Calculated properties

| crystal | space group | system | functional | remark | magnetic moment [μ_B/atom] | experiment |
|---|---|---|---|---|---|---|
| Al$_{5}$Co$_{2}$Ir$_{2}$Ni | Cm | - | PBEsol+SOC | - | 0.10 | - |
| CoCuNi$_{2}$ | I4/mmm | (100) facet, 3.5 Å film | GGA-PBEsol | - | 0.77 | - |
| Al$_{5}$CoCuNiPt$_{2}$ | Amm2 | - | r²SCAN | - | 0.10 | - |
| CoCu$_{4}$Pt | P$\bar{3}$m1 | - | HSE | - | 0.33 | - |
| CrO$_{4}$Sn | I$\bar{4}$m2 | (100) facet, 7.6 Å film | BEEF-vdW | - | 0.33 | - |
| tetragonal Heusler FeRh$_{2}$Sn | - | (100) facet, 6.1 Å film | SOGGA | - | 0.96 | - |
| Au$_{2}$GdSi$_{2}$ | I4/mmm | (100) facet, 4.2 Å film | r²SCAN | - | 1.44 | - |
| Co$_{6}$PdPtTi$_{8}$ | P2/m | - | r²SCAN | - | 0.42 | - |
| CrPt$_{5}$ | Cmmm | (010) facet, 11.7 Å film | r²SCAN | - | 0.51 | - |
| GdPtSi | I4$_{1}$md | (110) facet, 11.6 Å film | GGA-PBEsol | - | 2.36 | - |
| Al$_{3}$Co$_{2}$Mn | P4/mmm | - | HSE12s | - | 1.01 | - |
| K2NiF4-type O$_{4}$Sr$_{2}$V | - | (100) facet, 9.4 Å film | HSE | - | 0.14 | - |
| Co$_{2}$NiPd | P$\bar{6}$m2 | (11$\bar{2}$0) facet, 7.7 Å film | rMS-RPBEl | - | 1.21 | - |
| Co$_{3}$Ni | Pmmn | - | rev-vdW-DF2 | - | 1.35 | - |
| AgCo$_{2}$Cu | R$\bar{3}$m | (11$\bar{2}$0) facet, 6.5 Å film | r²SCAN | - | 0.95 | - |
| Ni$_{3}$Pt | P6$_{3}$/mmc | - | HSE | - | 0.82 | Ni0.75Pt0.25 (alloy): saturation moment per atom = 0.44 μB |
| SrCoNiP2 | I-4m2 | (100) surface, 5.7 Å film | HSEsol | - | 0.14 | - |
| Rh2NiAl | Fm-3m | (110) surface, 6.2 Å film | HSE | - | 0.51 | - |
| NaCrSe2 | R3m | (11-20) surface, 9.3 Å film | LDA | - | 0.75 | - |
| CoCuPt | I4mm | (100) facet, 5.3 Å film | GGA-PBEsol | - | 0.74 | - |
| AlFeMnW | F$\bar{4}$3m | (110) facet, 8.2 Å film | GGA-PBEsol | - | 0.44 | - |
| Co$_{2}$Ni$_{2}$Pt | R$\bar{3}$m | - | r2SCAN+rVV10 | - | 1.13 | - |
| CCoCr$_{2}$Y | P4/mmm | - | GGA-PBEsol | - | 0.68 | - |
| S$_{5}$SeSn$_{2}$V | Cm | isolated sheet, 2 layers | vdW-DF | - | 0.11 | - |
| Fe$_{2}$Mg | P6$_{3}$/mmc | (10$\bar{1}$0) facet, 8.3 Å film | r2SCAN+rVV10 | - | 1.74 | - |
| Co$_{2}$MgNb | - | thin (110)-oriented layer, about 9 Å thick | GGA-PBEsol | - | 0.00 | - |
| GaMnNiPd | I$\bar{4}$m2 | (100) facet, 7.6 Å film | GGA-PBEsol | - | 1.07 | - |
| CoSY$_{2}$ | P2$_{1}$/m | - | GGA-PBEsol | - | 0.13 | - |
| MnO$_{2}$ (manganese dioxide) | Fd$\bar{3}$m | - | r2SCAN+rVV10 | not the ground state | 1.00 | - |
| Ni$_{8}$P | I4/mmm | (110) facet, 10.3 Å film | HSE | doubtful: the cells may be in different spin or electronic states, so their differences needn't come from the stated change | 0.70 | - |
| TiTaFeCo | F-43m | (110) surface, 8.4 Å film | GGA-PBEsol | - | 0.13 | - |
| CoCu$_{5}$Ni$_{4}$ | C2/m | (100) facet, 18.6 Å film | WC | - | 0.35 | - |